DFT results

harmonic transition-state theory on rev-vdW-DF2 run on NH3* → NH2* + H* on Rh(111) precovered with 2.0 CH2CHCH2/nm², 1.01 nm² cell (remark: this method missed its lab check on clean surfaces' barriers) finished: log10 of the forward rate constant in s⁻¹ (200 °C) = 1.7, log10 of the forward rate constant in s⁻¹ (300 °C) = 3.6, log10 of the forward rate constant in s⁻¹ (400 °C) = 5.1, log10 of the backward rate constant in s⁻¹ (300 °C, per site at unit coverages) = 3.5, log10 of the reaction probability per collision from the gas (300 °C, if the layer doesn't block it) = -4.6
harmonic transition-state theory on RPBE//rev-vdW-DF2 run on surface reaction Mo((CH3)3CNH2)(NH)(ads) → Mo(NH)(ads) + (CH3)3CNH2(ads) on Mo/N-terminated β-Mo2N(001) (remark: no saddle, and the path may rise further) finished: log10 of the forward rate constant in s⁻¹ (200 °C) = 4.0, log10 of the forward rate constant in s⁻¹ (300 °C) = 5.4, log10 of the forward rate constant in s⁻¹ (400 °C) = 6.4
DD-PBE0 on HSE06 geometries run on diamond-cubic Ge (Fd-3m), B on Ge's site next to a vacancy of Ge, at the measured lattice, charge 0, spin 1/2, about Cs symmetry, nucleus: Ge with 3 Ge at 2.45 to 2.47 Å, with the most spin (remark: sensitive to the k-mesh) finished: net spin on the atom (in its Voronoi cell) = 0.365 electrons
DFT-PBEsol run on Ru (P63/mmc), adsorbed atomic N on the (0001) surface, unreconstructed, with the A step (close-packed, with a square microfacet), on the vicinal (01-19) surface with terraces 10.5 Å wide on average, between A and B steps in turn, one N per 8.1 Å of step, with N in the terrace's middle, in an hcp hollow, bonded to 3 Ru of the terrace finished: height above the unrelaxed terrace = 0.99 Å, shortest N-Ru distance = 1.91 Å
HSE06 ΔSCF on r²SCAN geometries run on monoclinic ZrO2 (P2_1/c), aluminum–fluorine defect pair (Al_Zr–F_i), charge -2, on the O site with 3 Zr at 2.05 to 2.16 Å, atom: O with 1 Al at 1.83 Å, 2 Zr at 2.07 to 2.09 Å and 1 F at 2.39 Å, 1.8 Å from the defect (remark: such values missed their lab check) finished: core-level O 1s binding-energy shift (relative to the same site in the perfect crystal) = -0.34 eV, core-level O 1s binding-energy shift (relative to the mean over O's sites in the perfect crystal) = -0.59 eV
harmonic transition-state theory on RPBE//rev-vdW-DF2 run on CH3F* → CH3* + F* on Cu(111) finished: log10 of the backward rate constant in s⁻¹ (300 °C, per site at unit coverages) = 3.6, log10 of the reaction probability per collision from the gas (300 °C) = -14.1
DFT-PBEsol run on Co (Fm-3m), Zn on Co's site finished: local moment on the solute = 0.0 μB, change in the total moment from the defect = -2.5 μB
RPBE//r²SCAN+rVV10 run on Si0.5Ge0.5(100)-(2×1), with one Cl on each dimer atom, etch step (*Ge)(*Si)SiCl2 + HCl(g) → (*Si)SiCl3 + *GeH (HCl breaking the Si-Ge back bond; once the site has reacted with 1 HCl), 1.22 nm² cell (remark: r2SCAN+rVV10 missed its lab check on barriers; includes the strain of a crowded layer; one random arrangement of the alloy; other bonds change too) finished: reverse barrier = 0.82 eV
DD-RSH-CAM run on 2H-MoS2 (P6_3/mmc), bromine substitutional on sulfur (Br_S) (remark: this method missed its lab check) finished: highest stable charge = 1 e
RPBE run on fcc Ir (Fm-3m), Cr migration by the vacancy mechanism, path: the lowest for long-range travel, on Ir's site, paired with a vacancy of Ir (remark: a rival form or path lies close; the same calculation in PBEsol missed its lab check) finished: migration volume (positive if pressure raises the barrier) = 3.0 Å³, slope of the migration barrier with tensile biaxial strain in the (111) plane (minimum over orientations) = -146 meV/%, slope of the migration barrier with tensile biaxial strain in the (111) plane (maximum over orientations) = -73 meV/%, slope of the migration barrier with tensile strain under uniaxial stress along [100] (minimum over orientations) = -131 meV/%, slope of the migration barrier with tensile strain under uniaxial stress along [100] (maximum over orientations) = 24 meV/%
PBE0-D3(BJ)//ωB97X-D3(BJ) run on gas-phase dissociative electron attachment e⁻ + Sb(vinyl)Cl2 → SbCl2 + C2H3⁻ (remark: not checked against measurements) finished: thermochemical threshold energy at 0 K = 2.23 eV
detailed balance with unit sticking on rev-vdW-DF2 run on SiBr2(ads) on Si-terminated WSi2(112), tetragonal phase (remark: this method missed its lab check on binding energies) finished: log10 of the desorption rate constant in s⁻¹ (200 °C) = -6.1, log10 of the desorption rate constant in s⁻¹ (300 °C) = -2.1, log10 of the desorption rate constant in s⁻¹ (400 °C) = 0.7
PBEsol on HSE06 geometries run on a-Al2O3 on a-SiO2, interstitial H (charge +1; 1.5 Å into the amorphous SiO2 from the interface; nearest its centre are H at 0.0 Å, O at 1.0 Å and O at 2.0 Å) in a stack (remark: atoms' shifts narrowly missed their lab check; one small model of the interface; includes a wider rearrangement of the stack) finished: initial-state O 1s binding-energy shift caused by the defect (one atom 3.5 Å from the defect's centre, the lower in value of 2 sorts there) = 0.09 eV, initial-state O 1s binding-energy shift caused by the defect (one atom 3.5 Å from the defect's centre, the higher in value of 2 sorts there) = 0.51 eV, initial-state O 1s binding-energy shift caused by the defect (one atom 3.6 Å from the defect's centre) = 0.81 eV, initial-state Si 2p binding-energy shift caused by the defect (one atom 3.7 Å from the defect's centre) = 0.10 eV
r²SCAN on r²SCAN+rVV10 geometries run on 2H-stacked WS2 (P63/mmc) in which phosphorus substitutes for 1% of the sulfur atoms (impurity density 3.7×10²⁰ cm⁻³), bulk layered crystal, periodic array of neutral dopants, at the undoped r2SCAN+rVV10 lattice, no spin-orbit coupling (remark: not checked against measurements) finished: Fermi level below the valence band edge = 0.244 eV, Fermi level below the conduction band edge = 1.356 eV
rev-vdW-DF2 run on diffusion of the Ti self-interstitial along the coincidence interface of C54 TiSi2(001) with two sheets of graphene, matched at 1:4 surface cells, rotated by 0.1°, graphene strained by -2.8% and -3.4%, with a the shortest axis and c the longest (remark: the same calculation in r2SCAN missed its lab check; an idealized interface; the defect's lowest form includes an antisite, and might come apart) finished: segregation energy from the same defect in bulk TiSi2 (negative if bound) = -3.47 eV
DFT (r2SCAN) run on L12 PdCu3 (remark: not checked against measurements) finished: share of the Fermi surface area (open sheets) = 94 %, share of the Fermi surface area (closed electron pockets) = 2 %, share of the Fermi surface area (closed hole pockets) = 5 %
binary-encounter-Bethe (BEB) theory on Hartree-Fock orbitals with an ωB97M-V threshold run on gaseous TeOF4, name: tetrafluorooxotellurium (remark: not checked against measurements) finished: total electron-impact ionization cross section at 15 eV = 0.229 Å², total electron-impact ionization cross section at 20 eV = 0.890 Å², total electron-impact ionization cross section at 30 eV = 3.26 Å², total electron-impact ionization cross section at 50 eV = 6.09 Å², total electron-impact ionization cross section at 70 eV = 7.36 Å², total electron-impact ionization cross section at 100 eV = 7.98 Å²
hybrid DFT (HSE06) run on an O vacancy with added NH near the interface of amorphous Al2O3 on amorphous InGaZnO4, 0.2 Å into the amorphous InGaZnO4 from interface 1 (remark: one site in one model; a metastable level; the glass itself may hold the carrier; this method missed its lab check) finished: transition level above valence band of amorphous InGaZnO4 (+1/0) = 0.97 eV
LAK on r²SCAN geometries run on amorphous In-Ga-Zn oxide (In:Ga:Zn = 2:1:1), O atom (bonded to 3 In; 3.98 Å from the defect) at an O vacancy holding one H (charge +1; as H on metal; the missing O was bonded to 1 In, 1 Ga and 1 Zn; nearest metals Ga at 1.7 Å, Zn at 2.1 Å, In at 2.1 Å, In at 3.6 Å and In at 3.8 Å) (remark: such values missed their lab check; a learned potential made the glass) finished: quadrupole coupling C_Q of ¹⁷O = 5.34 MHz
ωB97M-V/SMD//B3LYP-D4 run on aqueous cleavage of the Ge-H bond of GeH(GeH3)2-H (a cluster model of germanium) by HF2⁻ with NH4⁺, 3 further explicit waters, etchant at 1 mol/L, its parts already together, direct path with no adduct (remark: this method missed its lab check; ωB97M-V's barriers for Ge and SiGe are far above those from measured etch rates) finished: Gibbs energy barrier at 25 °C (largest rise from the reactants or any minimum reached first) = 131.5 kJ/mol, log10 of the Eyring rate per bond in s⁻¹ (25 °C, 1 mol/L of preassociated etchant) = -10.2
rev-vdW-DF2 run on reaction Ni(Me-amd)* → Ni* + Me-amd* on Al/Ni-terminated NiAl(110) precovered with 4.3 CN per nm², 0.94 nm² cell, Me-amd: N,N'-dimethylacetamidinate (remark: this method puts whole depositions too far uphill; the surface itself rearranges; the layer rearranges into a higher form than its reference, and a lower one may exist; the search may have missed a lower arrangement of the layer) finished: reaction energy (each species adsorbed separately) = -0.51 eV
PBEsol on HSE06 geometries run on alpha-quartz SiO2, boron–nitrogen defect pair (B_Si–N_O), charge -1, spin 1/2, about C1 symmetry, nucleus: O with 2 Si at 1.60 to 1.63 Å, 2.73 Å from the atom with the most spin, the higher in isotropic coupling's size of 2 such finished: isotropic ¹⁷O hyperfine coupling a = -3.42 MHz, axial ¹⁷O hyperfine coupling b (A∥ = a + 2b) = -6.16 MHz, quadrupole coupling eQVzz/h of ¹⁷O = -5.00 MHz, net spin on the atom (in its Voronoi cell) = 0.035 electrons
rev-vdW-DF2 run on SiBr2N(CH3)2_ads → SiBrN(CH3)2_ads + Br_ads on silicon-terminated tetragonal MoSi2(112) (remark: not checked against measurements) finished: reaction energy (each species adsorbed separately) = -0.18 eV
r²SCAN+rVV10 run on Si(110) covered with hydrogen except at the reacting site, band of the Si-H stretch of SiH bonded to three Si (3 modes per cell) at the reacting site after the step AsH3(g) → AsH2* + H* (at two bonded surface atoms (bare Si and bare Si)), 1.3 nm² cell (remark: the product may have lower forms) finished: mean length of the stretching bonds = 1.493 Å, Cartesian force constant between the bond's two atoms (along the bond) = 15.9 eV/Å²